DFT results

PBE+D3(BJ) predicts that Nb2W2S5Te2Se (Pm) has a ΔE_f of -0.79 eV per atom. DFT (PBEsol) gives a film with its surfaces parallel to the (0001) planes of RbSn3 (~8 Å thick) a WF of 2.26 eV. PBE+D3(BJ) predicts that the point defect Cl_S (site 3 of 3) in In2Ga2S3Se (P3m1) (sublattice concentration 1/12) has a lattice constant a of 3.774 Å, a cell length c of 16.02 Å, an average nearest-neighbor distance at the 3-coordinate dopant site of 2.682 Å and a relative change in volume per atom of 0.187 %. DFT (PBEsol) gives the (110) surface of BeCo2Si (Fm-3m) (7.5 Å film) a DOS within ~0.2 eV of E_F of 0.650 states/eV per atom.